DFT results

A neutral Ar interstitial in antiperovskite Rb3AuO (space group Pm-3m) (40-atom cell) was studied in B1WC, where its calculated width of the largest electronic gap close to EF equals 1.068 eV and its calculated HOMO-LUMO energy gap ΔEHL equals 1.068 eV.